Zr3AlGe2Si3 (Cmcm), (131) surface; r2SCAN meta-GGA; work function: 4.46 eV
strontium gallium germanide Sr10GaGe5 (I422), (112) surface plane; r2SCAN meta-GGA; work function: 2.34 eV
CsGa3Th3Te3 (P-31m), (0001) surface; r2SCAN+rVV10; work function: 0.99 eV
TiGe (Pnma), (210) surface; GGA-PBEsol; work function: 4.37 eV
copper gold silicide Cu11Au7Si2 (C2), (001) surface plane; r2SCAN meta-GGA; work function: 4.66 eV
W-Re-Ga compound W13Re12Ga4 (I-43m), (100) surface plane; r2SCAN meta-GGA; work function: 4.82 eV
NdIr2Si2 (I4/mmm), (103) surface; r2SCAN meta-GGA; work function: 4.08 eV
yttrium actinium sulfide Y2AcS4 (Cmcm), (130) surface plane; r2SCAN meta-GGA; work function: 2.26 eV
zirconium titanium oxide ZrTi8O6 (P2/m), (11-3) surface plane; r2SCAN meta-GGA; work function: 3.36 eV
La-Au-In compound La2Au2In (P4/mbm), (111) surface plane; r2SCAN+rVV10; work function: 3.20 eV
CrB (Cmcm), (130) surface; r2SCAN meta-GGA; work function: 4.99 eV [measured: CrB (Cmcm): work function = 3.03 eV (298 K)]
(201)-oriented ε-Cu3Sn surface (Pmmn); r2SCAN meta-GGA; work function: 4.46 eV
K-Pt-Ga compound KPtGa2 (P-3m1), (0001) surface plane; r2SCAN+rVV10; work function: 2.62 eV
ScAg3Hg4 (Im-3m), (211) surface; r2SCAN meta-GGA; work function: 4.08 eV
platinum copper boride Pt2CuB (Pnma), (102) surface plane; r2SCAN meta-GGA; work function: 5.16 eV
RuO2 (ruthenium dioxide) (Pnma), (001) surface plane; r2SCAN+rVV10; work function: 6.32 eV [measured: RuO2 (P42/mnm): work function = 4.95 eV (uniformly oxidised above 600 C)]
zirconium titanium nitride ZrTiN2 (P63/mmc), (10-10) surface plane; r2SCAN meta-GGA; work function: 2.94 eV
Ba-Co-Ga compound BaCoGa6 (P4/mmm), (110) surface plane; r2SCAN meta-GGA; work function: 3.67 eV
ErPt3Ga2 (P63/mmc), (10-14) surface; r2SCAN meta-GGA; work function: 4.29 eV
lead technetium sulfide Pb13TcS14 (R-3), (3-1-24) surface plane; r2SCAN+rVV10; work function: 3.20 eV
PdSe (P63/mmc), (10-11) surface; r2SCAN meta-GGA; work function: 5.29 eV
Sr3Al10Si2 (C2/m), (10-2) surface; r2SCAN meta-GGA; work function: 3.81 eV
Mg-Ti-Pt compound MgTiPt2 (Pmmn), (001) surface plane; r2SCAN meta-GGA; work function: 4.20 eV
LuNi4As2 (P42/mnm), (211) surface, no spin; r2SCAN meta-GGA; work function: 4.38 eV
hafnium tantalum carbide HfTaC2 (I41/amd), (001) surface plane; r2SCAN meta-GGA; work function: 3.42 eV
(10-12)-oriented Nb2SiC surface (P63/mmc); r2SCAN meta-GGA; work function: 3.65 eV
thorium hafnium zirconium nitride ThHf2ZrN4 (R-3m), (01-15) surface plane; r2SCAN meta-GGA; work function: 2.84 eV
(101)-oriented HfTaBC surface (Cmcm); r2SCAN meta-GGA; work function: 3.92 eV
ScGe2 (scandium digermanide) (Cmcm), (041) surface plane; DFT-LDA; work function: 4.66 eV
Li-Pd-Zn compound Li2Pd2Zn (I4/mmm), (001) surface plane; r2SCAN meta-GGA; work function: 2.74 eV
ytterbium titanium oxide YbTi8O6 (P2/m), (001) surface plane; r2SCAN meta-GGA; work function: 2.54 eV
scandium telluride ScTe3 (P21/m), (001) surface plane; vdW-DF-cx; work function: 5.12 eV